First-principles data

Within PW91, a (0001)-oriented Pt2 Sn3 surface [P6₃/mmc, #194] (6.5 Å slab) (remark: doubtful: it includes the strain energy of another functional's geometry) is found to have a surface energy of 0.67 J/m2.
a (110)-oriented L10 PdAu surface [P4/mmm, #123] (12.0 Å slab) was studied in CHGNet 0.3.0 (machine-learned potential), where its surface energy equals 0.77 J/m2.
a (112̄0)-oriented Al1 Ga1 O3 surface [R3m, #160] (7.7 Å slab) was studied in PBEsol, where its surface energy equals 1.56 J/m2.
Within rVV10, a (112̄0)-oriented β-CuCl surface (7.5 Å slab) (remark: doubtful: it includes the strain energy of another functional's geometry) is found to have a surface energy of 0.28 J/m2.
a (110)-oriented Al1 Ga1 Mn2 surface [Pmmm, #47] (13.0 Å slab) was studied in PBE, where its surface energy equals 1.51 J/m2.
a (0001)-oriented ilmenite-type MgGeO₃ surface [R3̄, #148] (4.6 Å slab) was studied in r2SCAN (remark: doubtful: it includes the strain energy of another functional's geometry), where its surface energy equals 1.16 J/m2.
a (100)-oriented Ge2 Pd1 Ru1 surface [P2₁, #4] (14.5 Å slab) was studied in PBEsol, where its surface energy equals 1.12 J/m2.
Within PBEsol, a (112̄0)-oriented Na1 Sb1 Te2 surface [R3̄m, #166] (4.4 Å slab) is found to have a surface energy of 0.24 J/m2.
Within WC, the (11-20) surface of Cd2SSe [R-3m] (7.8 Å film) (remark: doubtful: it includes the strain energy of another functional's geometry) is found to have a surface energy of 0.57 J/m2.
The (100) surface of In2GaAs3 [I-4m2] (4.2 Å film) was studied in optB88-vdW (remark: doubtful: it includes the strain energy of another functional's geometry), where its surface energy equals 0.53 J/m2.
Within PBE+rVV10L, the (010) surface of C54 TiGe2 [Fddd] (8.7 Å film) (remark: doubtful: it includes the strain energy of another functional's geometry) is found to have a surface energy of 1.54 J/m2.
a (101̄1)-oriented Al3 Ni2 surface [R3̄m, #166] (9.5 Å slab) was studied in EAM (force field), where its surface energy equals 1.55 J/m2.
Within MEAM (force field), a (0001)-oriented hcp Rh surface [P6₃/mmc, #194] (19.5 Å slab) is found to have a surface energy of 2.53 J/m2.
Within PET-OMAD-S+D3(BJ) (machine-learned potential), a (001)-oriented orthorhombic perovskite SrSnO₃ surface [Pnma, #62] (11.6 Å slab) is found to have a surface energy of 1.64 J/m2.
Within PBE+D3, the (010) surface of Ga3Al2As5 [Cm] (8.1 Å film) (remark: doubtful: it includes the strain energy of another functional's geometry) is found to have a surface energy of 0.84 J/m2.
a (112̄0)-oriented Fe1 Na1 O2 surface [R3̄m, #166] (5.7 Å slab) was studied in RPBE (remark: doubtful: it includes the strain energy of another functional's geometry), where its surface energy equals 0.60 J/m2.